crystal & case & functional & remark & initial-state O 1s binding-energy shift (relative to its element's mean in the defect-free film) [eV] & initial-state O 1s binding-energy shift (relative to the same atom without the defect) [eV] \\
\hline
a-InGaZnO$_4$ at a low density of 5.24 g/cm³ & O atom (bonded to 2 In and 1 Ga; 3.78 Å from the defect) at interstitial H (charge -1; as H on metal; nearest metals Ga at 1.6 Å, In at 2.7 Å, Ga at 2.7 Å, Ga at 2.9 Å and Zn at 2.9 Å) & r²SCAN & not checked against measurements; a learned potential made the glass; usually not the lowest form at this charge; without the cell's charged background, about 0.2 eV higher per unit of positive charge; with the core hole its sign may differ & 0.39 & -0.07 \\